Calculated properties

MgIn2Se2S2 (space group R-3m) was studied in a fit to the RPA's screening (on r2SCAN's bands), where its inverse range of the screening equals 1.19 Å⁻¹.
Within r²SCAN, the (331) surface of LiAlSi (space group F-43m) (remark: may be polar) is found to have a surface energy of 1.0 J/m2.
A (310)-oriented surface of MoRu2 (space group Cmcm) was studied in r²SCAN, where its surface energy equals 2.7 J/m2.
BaRh2Si9 (space group C2/c) was studied in r²SCAN, where its formation energy equals -0.4 eV/atom.
Na2AgF4 (space group P21/c) was studied in r2SCAN+DMFT at 600 K, paramagnetic, where its largest instantaneous local moment along one axis by DMFT equals 0.95 μB, its paramagnet's largest lasting local moment along one axis by DMFT equals 0.88 μB and its gap of the paramagnet by DMFT equals 4.7 eV.
Within r²SCAN, ThMgSi2 (space group I41/amd) is found to have a magnetic moment of 0.0 μB/atom.
La4Ag2O (space group I4/mmm) was studied in r²SCAN, where its density equals 6.78 g/cm³, its energy above competing phases equals 49 meV/atom, its cohesive energy equals 4.45 eV/atom and its states at Fermi level equals 0.81 per eV per atom.
A (311)-oriented surface of Ho2PdO4 (space group Cmce) was studied in r2SCAN+rVV10 (remark: may be polar), where its surface energy equals 1.8 J/m2.
Within r²SCAN, Ca2BN2F (space group Pnma) is found to have a magnetic moment of 0.0 μB/atom.
BaZnO2 (space group P3121) was studied in r2SCAN+rVV10, where its shear modulus equals 36 GPa and its Young's modulus equals 97 GPa.
Fe5Ga2B2 (space group Cmce) was studied in r²SCAN, where its density equals 7.50 g/cm³, its energy above competing phases equals 74 meV/atom, its cohesive energy equals 4.72 eV/atom and its states at Fermi level equals 0.42 per eV per atom.
Hf4Al4C7 (space group P-3m1) was studied in r²SCAN, where its formation energy equals -0.7 eV/atom.